Formula  Space group  System  Method  Result
zirconium nitride fluoride(11-1) surface  P21/c, no. 14  top layer F, then N  DFT (r2SCAN)  outward displacement of the outermost F atoms relative to the slab centre -0.23 Å
Ti3AlC(010) surface  Cmcm, no. 63  top layer a half layer of Al, then 2 Ti  DFT (r2SCAN)  outward displacement of the outermost Al atoms relative to the slab centre -0.11 Å
fluorite-type mercury difluoride(110) surface  -  top layer HgF2, then HgF2  DFT (r2SCAN)  outward displacement of the outermost F atoms relative to the slab centre 0.02 Å; outward displacement of the outermost Hg atoms relative to the slab centre -0.13 Å
BaMg2Ti2O7(100) surface  Imm2, no. 44  top layer BaMg2Ti2O7, then BaMg2Ti2O7  DFT (r2SCAN)  outward displacement of the outermost Mg atoms relative to the slab centre 0.06 Å; outward displacement of the outermost Ti atoms relative to the slab centre -0.16 Å; outward displacement of the outermost Ba atoms relative to the slab centre 0.01 Å